Simulation summary

crystal; system; functional; remark; result
a-SiO2 slab with 4.1 surface OH per nm²; "Mo(CO)6 adsorbed on a full inhibitor layer of pivalic acid (bound by tBuCOOH + OH* → C5H9O2* + H2O; 2.8 per nm²), 1.45 nm² cell, gas at 10 Pa"; transition-state theory on ωB97M-V//r2SCAN+rVV10; "not checked against measurements; one patch of a glass that a learned potential made; the slab has a lower form; with estimated vibrations"; log₁₀ of the equilibrium fractional surface coverage of the undissociated molecule at 250 °C, reactions excluded -7.6
a-Si3N4 with 4.3 NH2/nm² and 4.3 NH/nm²; "RuO4 adsorbed on a full inhibitor layer of HCOOH (bound by HCOOH + NH2* → CHO2* + NH3; 4.3 per nm²), 1.16 nm² cell, gas at 10 Pa"; transition-state theory on r2SCAN+rVV10; "not checked against measurements; one patch of a glass that a learned potential made; the slab has a lower form; with estimated vibrations"; log₁₀ of the equilibrium fractional surface coverage of the undissociated molecule at 250 °C, reactions excluded -7.1
bare TiN(100); "MoOCl4 adsorbed on a full inhibitor layer of pyridine (bound by pyridine → C5H4N* + ½ H2; 4.5 per nm²), less one molecule per cell,, 1.78 nm² cell, gas at 10 Pa"; transition-state theory on optB88-vdW//r2SCAN+rVV10; "not checked against measurements; with estimated vibrations"; log₁₀ of the equilibrium fractional surface coverage of the undissociated molecule at 400 °C, reactions excluded 0.0
bare Mo(110) surface; "MoO2Cl2 adsorbed on a full inhibitor layer of 1-hexyne (bound by BuCCH → C6H9* + ½ H2; 5.9 per nm²), 1.54 nm² cell, gas at 10 Pa"; transition-state theory on rev-vdW-DF2//r2SCAN+rVV10; "not checked against measurements; with estimated vibrations"; log₁₀ of the equilibrium fractional surface coverage of the undissociated molecule at 400 °C, reactions excluded -10.5
a-HfO2 slab with 6.7 surface OH per nm²; "(cyclopentadienyl)tris(dimethylamido)hafnium adsorbed on a full inhibitor layer of acetic acid (bound by AcOH + OH* → C2H3O2* + H2O; 6.7 per nm²), less one molecule per cell,, 1.19 nm² cell, gas at 10 Pa"; transition-state theory on optB88-vdW//r2SCAN+rVV10; "not checked against measurements; a better pose may have been missed; one patch of a glass that a learned potential made; with estimated vibrations"; log₁₀ of the equilibrium fractional surface coverage of the undissociated molecule at 250 °C, reactions excluded -6.4
a-Al2O3 slab with 7.2 surface OH per nm²; "trimethylgallium adsorbed on a full inhibitor layer of aniline (bound by aniline + OH* → C6H6N* + H2O; 4.5 per nm²), less one molecule per cell,, 1.11 nm² cell, gas at 10 Pa"; transition-state theory on rev-vdW-DF2//r2SCAN+rVV10; "not checked against measurements; one patch of a glass that a learned potential made; the slab has a lower form; with estimated vibrations"; log₁₀ of the equilibrium fractional surface coverage of the undissociated molecule at 250 °C, reactions excluded -5.4
clean TiSi2(001) with the C54 structure; "tetrakis(dimethylamido)hafnium adsorbed on a full inhibitor layer of pyridine (bound by pyridine → C5H4N* + H*; 3.8 per nm²), less one molecule per cell,, 1.57 nm² cell, gas at 10 Pa"; transition-state theory on rev-vdW-DF2//r2SCAN+rVV10; "not checked against measurements; the slab has a lower form; with estimated vibrations"; log₁₀ of the equilibrium fractional surface coverage of the undissociated molecule at 250 °C, reactions excluded -8.1
bare Ru(0001) surface; "TiCl4 adsorbed on a full inhibitor layer of acetylacetone (enol) (bound by Hacac → C5H7O2* + ½ H2; 2.5 per nm²), 1.57 nm² cell, gas at 10 Pa"; transition-state theory on r2SCAN+rVV10; "not checked against measurements; with estimated vibrations"; log₁₀ of the equilibrium fractional surface coverage of the undissociated molecule at 250 °C, reactions excluded -5.3
bare W(110) surface; "MoF6 adsorbed on a full inhibitor layer of trimethoxy(propyl)silane (bound by Si(nPr)(OMe)3 → SiC5H13O2* + CH2O* + ½ H2; 2.0 per nm²), 1.48 nm² cell, gas at 10 Pa"; transition-state theory on rev-vdW-DF2//r2SCAN+rVV10; "not checked against measurements; the adsorbed precursor is ionized, so this holds only at about one per cell; with estimated vibrations"; log₁₀ of the equilibrium fractional surface coverage of the undissociated molecule at 400 °C, reactions excluded 0.0
hydroxylated (-111) surface of monoclinic ZrO2, with 4.5 bridging OH groups per nm²; "MoO2Cl2 adsorbed on a full inhibitor layer of acetylacetone (enol) (bound by Hacac + OH* → C5H7O2* + H2O; 3.0 per nm²), less one molecule per cell,, 1.33 nm² cell, gas at 10 Pa"; transition-state theory on HSE06-D3(BJ)//r2SCAN+rVV10; "not checked against measurements; the reference layer relaxed to a lower form; with estimated vibrations"; log₁₀ of the equilibrium fractional surface coverage of the undissociated molecule at 400 °C, reactions excluded -2.6
bare Pt(111) surface; "MoO2Cl2 adsorbed on a full inhibitor layer of trimethoxy(propyl)silane (bound by Si(nPr)(OMe)3 → SiC6H15O3* + ½ H2; 1.8 per nm²), 1.67 nm² cell, gas at 10 Pa"; transition-state theory on r2SCAN+rVV10; "not checked against measurements; with estimated vibrations"; log₁₀ of the equilibrium fractional surface coverage of the undissociated molecule at 400 °C, reactions excluded -9.0
AlN(0001) with a mixed 3:1 NH2:NH3 termination, one group on every top Al atom; Mo(C6H6)2 adsorbed, 1.00 nm² cell, gas at 10 Pa; transition-state theory on r2SCAN+rVV10; "not checked against measurements; a structure isn't fully relaxed; the polar slab has an unscreened field"; log₁₀ of the equilibrium fractional surface coverage of the undissociated molecule at 250 °C, reactions excluded -7.1
bare Cu(111) surface; CF3COOH adsorbed, 0.88 nm² cell, gas at 10 Pa; transition-state theory on optB88-vdW//r2SCAN+rVV10; not checked against measurements; log₁₀ of the equilibrium fractional surface coverage of the undissociated molecule at 250 °C, reactions excluded -8.8
amorphous MoO3 with 4.1 OH per nm² (a model of molybdenum's native oxide); "tetrakis(dimethylamido)hafnium adsorbed on a full inhibitor layer of (dimethylamino)trimethylsilane (bound by SiMe3(NMe2) + H* → SiC3H9* + C2H7N; 2.7 per nm²), less one molecule per cell,, 1.46 nm² cell, gas at 10 Pa"; transition-state theory on HSE06-D3(BJ)//r2SCAN+rVV10; "not checked against measurements; one patch of a glass that a learned potential made; with estimated vibrations"; log₁₀ of the equilibrium fractional surface coverage of the undissociated molecule at 250 °C, reactions excluded -5.1
4H-SiC(0001) surface with each outermost Si atom capped by a single H; butanethiol adsorbed, 0.98 nm² cell, gas at 10 Pa; transition-state theory on ωB97M-V//r2SCAN+rVV10; "not checked against measurements; on the hexagonally stacked one of this polytype's two terraces"; log₁₀ of the equilibrium fractional surface coverage of the undissociated molecule at 250 °C, reactions excluded -8.6
Cu2O(100) slab with 5.6 bridge-bonded OH per nm² (native Cu oxide model); "H2O adsorbed on a full inhibitor layer of acetylacetone (enol) (bound by Hacac + OH* → C5H7O2* + H2O; 2.8 per nm²), 1.43 nm² cell, gas at 10 Pa"; transition-state theory on HSE06-D3(BJ)//r2SCAN+rVV10; r2SCAN+rVV10 missed its lab check on layers' densities and losses; log₁₀ of the equilibrium fractional surface coverage of the undissociated molecule at 250 °C, reactions excluded -8.1